DFT results

Task: estimate the DFT (r2SCAN) result for C40 vanadium disilicide (remark: the magnetic order is undecided).
Answer: net magnetic moment 0.06 μB/atom

Q: What does r2SCAN+rVV10 give for lautite (CuAsS) (Pnma)?
A: The net magnetic moment is 0.00 μB/atom.

Q: What does DFT (r2SCAN) give for tetragonal Hf₄Os₅Al (P4/mmm)?
A: The net magnetic moment is 0.00 μB/atom.

Task: estimate the r2SCAN0 result for monoclinic Cs₂Hf₂O₅ (C2/m).
Answer: net magnetic moment 0.00 μB/atom